Computed values

RPBE//rev-vdW-DF2 gives the reaction Co(acac)2* → Co(CH3C(O)CHC(CH2)O)(acac)* + H* on Si-terminated CoSi2(111) precovered with 4.7 I per nm² (1.49 nm² cell, acac: acetylacetonate) (remark: the layer rearranges into a higher form than its reference, and a lower one may exist) an ETS − E(gas-phase reactant) of 3.00 eV.

optB88-vdW//rev-vdW-DF2 gives the dissociation step Ir(CH₂CHCH₂)(CO)₃(ad) → Ir(CO)₃(ad) + CH₂CHCH₂(ad) on Ir(111) precovered with 3.1 × 10¹⁴ CH₂CHCH₂/cm² (in-plane cell area 1.61 nm²) (remark: the same calculation in rev-vdW-DF2 missed its lab check on clean surfaces' barriers; the barrier may be far too high, as the path may not begin at the reactant's lowest pose) an ETS − E(gas-phase reactant) of -2.21 eV.

rev-vdW-DF2 gives CuCl dissociation (CuCl* → Cu* + Cl*) on Al-terminated θ-CuAl₂(001) carrying 5.5 preadsorbed Cu per square nanometre (in-plane cell area 1.46 nm²) (remark: this method missed its lab check on clean surfaces' barriers; the layer has a lower arrangement that the search missed; the surface itself rearranges; the layer rearranges into a lower form than its reference; a lower path, on which other bonds change too, may exist) an ETS − E(gas-phase reactant) of -3.41 eV.

r2SCAN+rVV10//rev-vdW-DF2 predicts that the reaction IrF₆* → IrF₅* + F* on Si-terminated IrSi(011) (axes b < a < c) precovered with 7.6 Si per nm² (in-plane cell area 1.57 nm²) (remark: the same calculation in rev-vdW-DF2 missed its lab check on clean surfaces' barriers; the surface itself rearranges; further bonds break past the saddle) has an ETS − E(gas-phase reactant) of -6.37 eV.

RPBE//rev-vdW-DF2 predicts that the reaction Al(CH₃)₂Cl* → Al(CH₃)₂* + Cl* on Al-terminated Al₃Ta(110) precovered with 8.6 CH₃O per nm² (in-plane cell area 1.4 nm²) (remark: the layer has a lower arrangement that the search missed; the saddle has no imaginary mode on a rigid slab; the surface itself rearranges; the layer rearranges into a higher form than its reference, and a lower one may exist) has an ETS − E(gas-phase reactant) of 4.03 eV.

r2SCAN+rVV10//rev-vdW-DF2 gives HCOOH(a) → CHOH(a) + O(a) on Ru(101̄5) precovered with 1.2 2,3-dimethylbutadiene/nm² (1.69 nm² cell, dmbd: 2,3-dimethylbutadiene) (remark: the same calculation in rev-vdW-DF2 missed its lab check on clean surfaces' barriers; any barrier to entering the layer is left out) an ETS − E(gas-phase reactant) of -0.74 eV.

rev-vdW-DF2 gives the dissociation of adsorbed H₂ into 2 H adatoms on Mo(110) with PF₃ preadsorbed at 3.6 nm⁻² (in-plane cell area 1.12 nm²) (remark: this method missed its lab check on clean surfaces' barriers; any barrier to entering the layer is left out) an ETS − E(gas-phase reactant) of -0.36 eV.

RPBE//rev-vdW-DF2 predicts that the reaction Mo(C6H6)2* → Mo(cyclo[CCHCHCHCHCH])(C6H6)* + H* on Mo/Si-terminated tetragonal MoSi2(110) has an ETS − E(gas-phase reactant) of 0.91 eV.

RPBE//rev-vdW-DF2 gives Al(CH₃)₂Cl(ads) → Al(CH₃)₂(ads) + Cl(ads) on Al-terminated RuAl(100), acac-precovered at 2.5 nm⁻² (1.61 nm² cell, acac: acetylacetonate) (remark: the saddle has no imaginary mode on a rigid slab; any barrier to entering the layer is left out) an ETS − E(gas-phase reactant) of 0.72 eV.

r2SCAN+rVV10//rev-vdW-DF2 predicts that the reaction Rh(CH2CHCH2)(CO)2* → Rh(CH2CHCH2)(CO)* + CO* on Si-terminated MnP-type RhSi(011) (axes b < a < c) precovered with 7.6 I per nm² (in-plane cell area 1.58 nm²) (remark: the same calculation in rev-vdW-DF2 missed its lab check on clean surfaces' barriers) has an ETS − E(gas-phase reactant) of 0.48 eV.

optB88-vdW//rev-vdW-DF2 predicts that the reaction N2H4* → 2 NH2* on Rh(211) precovered with 1.7 (MeCp) per nm² (in-plane cell area 1.78 nm²) (remark: the same calculation in rev-vdW-DF2 missed its lab check on clean surfaces' barriers; the layer has a lower arrangement that the search missed; any barrier to entering the layer is left out) has an ETS − E(gas-phase reactant) of -1.11 eV.

rev-vdW-DF2 predicts that SiH₂I₂(ads) → SiHI₂(ads) + H(ads) on TiSi₂(111) (C54 phase, Si termination, Cl precoverage 10.3 nm⁻²) (in-plane cell area 1.36 nm²) (remark: this method missed its lab check on clean surfaces' barriers; the layer has a lower arrangement that the search missed; the surface itself rearranges; counts from the reactant's rearranged layer; may include a further rebuilding of the surface; the barrier may be too low, as DFT didn't follow the whole path) has an ETS − E(gas-phase reactant) of 1.03 eV.

rev-vdW-DF2 gives the reaction Al(CH3)2Cl* → Al(CH3)Cl* + CH3* on Al-terminated γ-TiAl(110) precovered with 17.5 Al per nm² (in-plane cell area 1.37 nm²) (remark: this method missed its lab check on clean surfaces' barriers; the barrier may be too high, as the path starts above the reactants' lowest state) an ETS − E(gas-phase reactant) of -0.60 eV and a difference in gas-referenced transition-state energy between the covered and clean surfaces (covered − clean) of 0.63 eV.

optB88-vdW//rev-vdW-DF2 predicts that the reaction Ni(iPr-dad)2* → Ni(CH3CH(CH3)NCHCHNC(CH3)CH3)(iPr-dad)* + H* on Ni/Si-terminated NiSi(111) precovered with 3.9 CH3 per nm² (1.54 nm² cell, iPr-dad: 1,4-diisopropyl-1,4-diazabutadiene) (remark: the same calculation in rev-vdW-DF2 missed its lab check on clean surfaces' barriers; any barrier to entering the layer is left out) has an ETS − E(gas-phase reactant) of -0.52 eV.

optB88-vdW//rev-vdW-DF2 predicts that the reaction SiF4* → SiF3* + F* on Ru/Si-terminated CsCl-type RuSi(110) precovered with 12.3 F per nm² (0.97 nm² cell) (remark: the same calculation in rev-vdW-DF2 missed its lab check on clean surfaces' barriers; the layer has a lower arrangement that the search missed; the surface itself rearranges; counts from the reactant's rearranged layer; may include a further rebuilding of the surface) has an ETS − E(gas-phase reactant) of 1.74 eV.

r2SCAN+rVV10//rev-vdW-DF2 predicts that the decomposition of adsorbed SiF₄ to adsorbed SiF₃ and adsorbed F on silicon-terminated tetragonal WSi₂(112) with 14.5 extra silicon atoms preadsorbed per square nanometer (in-plane cell area 1.24 nm²) (remark: the same calculation in rev-vdW-DF2 missed its lab check on clean surfaces' barriers; the barrier may be far too high, as the path may not begin at the reactant's lowest pose; the search may have missed a lower arrangement of the layer; DFT didn't follow the whole path) has an ETS − E(gas-phase reactant) of 0.46 eV and a difference in gas-referenced transition-state energy between the covered and clean surfaces (covered − clean) of -0.24 eV.

optB88-vdW//rev-vdW-DF2 gives the reaction Al(CH3CH(CH2)CH3)2(EtCp)* → Al(CH3CH(CH2)CH3)2* + (EtCp)* on Al-terminated Ni2Al3(10-11) (remark: the same calculation in rev-vdW-DF2 missed its lab check) an ETS − E(gas-phase reactant) of -2.14 eV.

rev-vdW-DF2 gives the reaction ScCp3* → Sc(cyclo[CCHCHCHCH])Cp2* + H* on Sc/Si-terminated ScSi(010) (axes c < a < b) (remark: this method missed its lab check) an ETS − E(gas-phase reactant) of -1.56 eV.

RPBE//rev-vdW-DF2 gives the reaction Ni(iPr-amd)2* → Ni(iPr-amd)* + iPr-amd* on Al-terminated NiAl(100) (iPr-amd: N,N'-diisopropylacetamidinate) (remark: the path may rise further; only an estimate, as no saddle converged) an ETS − E(gas-phase reactant) of 1.14 eV.

optB88-vdW//rev-vdW-DF2 gives H loss from SiH₃N(CH₃)₂* to give SiH₂N(CH₃)₂* and H* on the Si-terminated (110) facet of Mo₃Si already carrying 17.7 Mo adatoms per nm² (in-plane cell area 1.35 nm²) (remark: the same calculation in rev-vdW-DF2 missed its lab check on clean surfaces' barriers; the saddle is mainly another motion than the bond's breaking) an ETS − E(gas-phase reactant) of -2.98 eV and a difference in gas-referenced transition-state energy between the covered and clean surfaces (covered − clean) of -1.01 eV.

optB88-vdW//rev-vdW-DF2 gives Al(CH₃)₂Cl* dissociation to Al(CH₃)Cl* and CH₃* on Al–Ir-terminated IrAl(110) with an adlayer of 3.9 Al atoms nm⁻² (in-plane cell area 1.02 nm²) (remark: the same calculation in rev-vdW-DF2 missed its lab check on clean surfaces' barriers; the saddle is mainly another motion than the bond's breaking; further bonds break past the saddle) an ETS − E(gas-phase reactant) of -1.18 eV.

r2SCAN+rVV10//rev-vdW-DF2 predicts that the reaction Al(CH3)2Cl* → Al(CH3)2* + Cl* on Al/Sc-terminated Al3Sc(111) precovered with 4.3 N(CH3)2 per nm² (1.16 nm² cell) (remark: the same calculation in rev-vdW-DF2 missed its lab check on clean surfaces' barriers; the barrier may be far too high, as the path may not begin at the reactant's lowest pose; the surface itself rearranges; the layer rearranges into a higher form than its reference, and a lower one may exist; a lower path, on which other bonds change too, may exist; any barrier to entering the layer is left out) has an ETS − E(gas-phase reactant) of 0.01 eV.